Calculations on NbSiCSn (space group P3m1, trigonal) with DFT-PBEsol yield a formation energy of 0.9 eV per atom.
Calculations on Fe4Ho4Si7 (space group I4/mmm, tetragonal) with DFT-PBE yield a formation energy of -0.6 eV per atom.
Calculations on GeSc2Se2Te2 (space group Imm2, orthorhombic) with MACE-MPA-0 (machine-learned potential) yield a formation energy of -1.0 eV per atom.
With DFT-PBE, we obtain for HfGeTe4 (space group Cmc21, orthorhombic) a formation energy of -0.5 eV per atom.
Calculations on Ni3CoSi8 (space group Cmmm, orthorhombic) with DFT (r2SCAN) (remark: doubtful: it includes the strain energy of another functional's geometry) yield a formation energy of -0.4 eV per atom.
Calculations on CrLiTe2 (space group P-3m1, trigonal) with vdW-DF-cx yield a formation energy of -0.5 eV per atom.
With PBE+U, we obtain for RbSi3VO9 (space group P-6c2, hexagonal) a formation energy of -2.9 eV per atom.
Calculations on GdCo5As2P (space group Cmcm) with PBE+U yield a formation energy of -0.5 eV per atom.
Calculations on SiPb (space group Pm-3m, cubic) with SCAN yield a formation energy of 0.7 eV per atom.
Calculations on Hf2S3Se (space group Cm) with rev-vdW-DF2 (remark: doubtful: it includes the strain energy of another functional's geometry) yield a formation energy of -1.5 eV per atom.
With PW91, we obtain for TaBiBa2O6 (space group P4/mmm, tetragonal) (remark: doubtful: it includes the strain energy of another functional's geometry) a formation energy of -2.5 eV per atom.
Calculations on TaNb2CO2 (space group Cm) with SevenNet-l3i5 (machine-learned potential) yield a formation energy of -1.1 eV per atom.
With DFT (r2SCAN), we obtain for BaZnGeSb2 (space group P-6m2) a formation energy of -0.4 eV per atom.
Calculations on ordered In0.5Ga0.5S (space group P63mc, hexagonal) with PBE+D3(BJ) yield a formation energy of -0.6 eV per atom.
With PET-OMAD-S (machine-learned potential), we obtain for zirconium disulphide (space group Pa-3, cubic) a formation energy of -1.3 eV per atom. Measurements on ZrS2 (hexagonal, P-3m1) find a formation enthalpy of -577.4 kJ/mol (298 K).
With DFT-PBEsol, we obtain for BiMnO4 (space group Cmcm, orthorhombic) a formation energy of -1.3 eV per atom.